First-principles data

Crystal, Symmetry, Functional, Remark, Result
MnO8Tc2V, "Cmcm, no. 63", PBE+U, -, largest spin moment on one atom 4.400 μB
InAlTe3, P63/mmc, revPBE+D3(BJ), doubtful, density of states within about 0.2 eV of the Fermi level 0.126 states/eV per atom